Calculated properties

With r2SCAN+rVV10, we obtain for TaNi6Sn in No. 123 a D(E) averaged from about 0.2 eV below to about 0.2 eV above EF of 0.539 states/eV per atom.

With HSE06, we obtain for Sr2Zn2Al in No. 71 a bulk modulus K of 29 GPa.